First-principles data

formula; space group; functional; computed minimum direct energy gap [eV]
Ca2BrCl3; Pmn21; r2SCAN+rVV10; 5.14
KCu₂VS₄; P-42m; GGA-PBE; 1.22